Simulation summary

## B2 RuAl
GGA-PBEsol results
density of states within about 0.2 eV of the Fermi level: 0.778 states/eV per atom
mean Fermi velocity: 5.671 10⁵ m/s

## BaSrFeBiO6 (F-43m)
GGA-PBEsol results
remark: not the ground state; doubtful
density of states within about 0.2 eV of the Fermi level: 0.116 states/eV per atom
spin polarisation near the Fermi level: -79.88 %

## Pt2CuAl6 (I4/mmm), +1.5% biaxial strain parallel to (001)
r²SCAN+SOC results
density of states within about 0.2 eV of the Fermi level: 0.346 states/eV per atom
mean in-plane stress, positive in tension: 2.582 GPa

## TiNiAl2 (Pmc21)
DFT-LDA results
density of states within about 0.2 eV of the Fermi level: 0.771 states/eV per atom

## Hf4GaAlC2 (P-6m2), constrained to the Ti4GaAlC2 lattice
GGA-PBEsol results
density of states within about 0.2 eV of the Fermi level: 0.374 states/eV per atom

## LiMnSb2 (P4/nmm), constrained to the MgMnSb2 lattice
AM05 results
remark: doubtful
density of states within about 0.2 eV of the Fermi level: 0.613 states/eV per atom

## Zr3Ti2N5 (C2/m), strained +4.5% in shear between [001] and [010]
r²SCAN results
density of states within about 0.2 eV of the Fermi level: 0.386 states/eV per atom
energy relative to the unstrained cell: 13.24 meV/atom
shear stress: 8.454 GPa

## ScMnBC (P4mm)
rVV10 results
density of states within about 0.2 eV of the Fermi level: 0.669 states/eV per atom
spin polarisation near the Fermi level: 14.28 %
largest spin moment on one atom: 0.964 μB

## LaRu2P2 (I4/mmm)
GGA-PBE results
density of states within about 0.2 eV of the Fermi level: 0.533 states/eV per atom
Drude plasma energy (mean over directions): 4.273 eV
Drude plasma energy (in the basal plane): 3.682 eV
Drude plasma energy (along c): 5.259 eV
resistivity times mean free path, ρλ (mean over directions): 13.85 10⁻¹⁶ Ω m²
resistivity times mean free path, ρλ (in the basal plane): 19.62 10⁻¹⁶ Ω m²

## WC-type CrC, ε_biax = -3% in the (0001) plane, all other strains zero
GGA-PBE results
density of states within about 0.2 eV of the Fermi level: 0.297 states/eV per atom
mean Fermi velocity: 3.948 10⁵ m/s
energy relative to the unstrained cell: 38.25 meV/atom
mean in-plane stress, positive in tension: -26.51 GPa

## SnSi4C2Ge3 (Cm), +1% [001] uniaxial strain
GGA-PBE results
density of states within about 0.2 eV of the Fermi level: 0.123 states/eV per atom
energy relative to the unstrained cell: 1.064 meV/atom
uniaxial stress, positive in tension: 2.018 GPa

## InLiO (P4/mmm)
MS2 results
remark: doubtful
density of states within about 0.2 eV of the Fermi level: 0.146 states/eV per atom

## NbGeCSi (P3m1)
rev-vdW-DF2 results
density of states within about 0.2 eV of the Fermi level: 0.345 states/eV per atom
mean Fermi velocity: 5.879 10⁵ m/s

## NbTaCSi (R3m)
GGA-PBEsol results
density of states within about 0.2 eV of the Fermi level: 0.646 states/eV per atom
mean Fermi velocity: 5.210 10⁵ m/s

## Fe6PtNi (P4/mmm), +2% biaxial strain in the (001) plane, other dimensions held
GGA-PBEsol results
density of states within about 0.2 eV of the Fermi level: 0.967 states/eV per atom
spin polarisation near the Fermi level: -64.52 %
largest spin moment on one atom: 2.747 μB

## TiCrMo2N4 (P3m1), 2.5 GPa
GGA-PBEsol results
density of states within about 0.2 eV of the Fermi level: 0.465 states/eV per atom

## ZrTe2 (P-3m1)
GGA-PBEsol results
density of states within about 0.2 eV of the Fermi level: 0.342 states/eV per atom
mean Fermi velocity: 5.369 10⁵ m/s

## Li2AuGe (F-43m), -0.8% [001] uniaxial strain
RPBE results
density of states within about 0.2 eV of the Fermi level: 0.255 states/eV per atom
mean Fermi velocity: 9.755 10⁵ m/s

## AgCuSnSe3 (Cm), -1.5% [100] uniaxial strain
PBE+D3 results
remark: doubtful
density of states within about 0.2 eV of the Fermi level: 0.108 states/eV per atom

## PdSn4 (Ccce), -1.5% biaxial strain parallel to (100)
GGA-PBE results
remark: doubtful
density of states within about 0.2 eV of the Fermi level: 0.344 states/eV per atom

## ZrWC (P3m1)
r²SCAN results
density of states within about 0.2 eV of the Fermi level: 0.319 states/eV per atom
mean Fermi velocity: 2.204 10⁵ m/s

## LiAgPtSn (F-43m)
PBEsol+SOC results
density of states within about 0.2 eV of the Fermi level: 0.316 states/eV per atom
mean Fermi velocity: 10.02 10⁵ m/s

## GeSe2 (P-3m1)
PBE+D3(BJ) results
density of states within about 0.2 eV of the Fermi level: 0.287 states/eV per atom
mean Fermi velocity: 3.297 10⁵ m/s
shear modulus (Hill average): 17.63 GPa
Young's modulus (Hill average): 45.47 GPa
elastic constant C11: 107.8 GPa
elastic constant C12: 40.19 GPa
experimental value: GeSe2 (amorphous): shear modulus = 10 GPa, Young's modulus = 27.5 GPa

## Tc2Al (I4/mmm), -1.5% [001] uniaxial strain
GGA-PBEsol results
density of states within about 0.2 eV of the Fermi level: 0.543 states/eV per atom
mean Fermi velocity: 4.384 10⁵ m/s
energy relative to the unstrained cell: 1.669 meV/atom
uniaxial stress, positive in tension: -2.444 GPa